tetragonal ordered HgSn0.5Ge0.5P2 [I-4, tetragonal]
functional: MACE-MPA-0 (machine-learned potential)
stiffness matrix element C44: 26.40 GPa
isotropic Poisson ratio (VRH): 0.348
longitudinal wave speed cL in a polycrystal: 3.966 km/s
transverse wave speed cT in a polycrystalline solid: 1.913 km/s
Debye temperature from elastic constants: 220.7 K

rhombohedral Sn6AgNi [R-3, rhombohedral]
functional: PET-OMat-S (machine-learned potential)
stiffness matrix element C44: 15.25 GPa
isotropic Poisson ratio (VRH): 0.400
longitudinal wave speed cL in a polycrystal: 3.013 km/s
transverse wave speed cT in a polycrystalline solid: 1.230 km/s
Debye temperature from elastic constants: 142.3 K

hexagonal V4C2InSn [P-6m2, hexagonal]
functional: MACE-MPA-0 (machine-learned potential)
stiffness matrix element C44: 49.95 GPa
isotropic Poisson ratio (VRH): 0.288
longitudinal wave speed cL in a polycrystal: 5.655 km/s
transverse wave speed cT in a polycrystalline solid: 3.084 km/s
Debye temperature from elastic constants: 429.2 K

tetragonal Ag8Si [I4/mmm, tetragonal]
functional: PET-OMAD-S (machine-learned potential)
stiffness matrix element C44: 44.60 GPa
isotropic Poisson ratio (VRH): 0.373
longitudinal wave speed cL in a polycrystal: 3.955 km/s
transverse wave speed cT in a polycrystalline solid: 1.782 km/s
Debye temperature from elastic constants: 235.7 K

tetragonal ordered Ba3Si0.5Ge0.5O [P4/mmm, tetragonal]
functional: r2SCAN
stiffness matrix element C44: 25.97 GPa
isotropic Poisson ratio (VRH): 0.232
longitudinal wave speed cL in a polycrystal: 3.947 km/s
transverse wave speed cT in a polycrystalline solid: 2.333 km/s
Debye temperature from elastic constants: 245.2 K

tetragonal In5Ru4Fe [P4/mmm, tetragonal]
functional: SevenNet-l3i5 (machine-learned potential)
stiffness matrix element C44: 35.86 GPa
isotropic Poisson ratio (VRH): 0.405
longitudinal wave speed cL in a polycrystal: 4.418 km/s
transverse wave speed cT in a polycrystalline solid: 1.763 km/s
Debye temperature from elastic constants: 230.8 K

trigonal PtRbO6I [P312, trigonal]
functional: MACE-MPA-0 (machine-learned potential)
stiffness matrix element C44: 11.95 GPa
isotropic Poisson ratio (VRH): 0.302
longitudinal wave speed cL in a polycrystal: 3.650 km/s
transverse wave speed cT in a polycrystalline solid: 1.945 km/s
Debye temperature from elastic constants: 250.4 K

rhombohedral Pd3Co3Fe [R3m, rhombohedral]
functional: MACE-MPA-0 (machine-learned potential)
stiffness matrix element C44: 72.17 GPa
isotropic Poisson ratio (VRH): 0.306
longitudinal wave speed cL in a polycrystal: 5.246 km/s
transverse wave speed cT in a polycrystalline solid: 2.773 km/s
Debye temperature from elastic constants: 389.3 K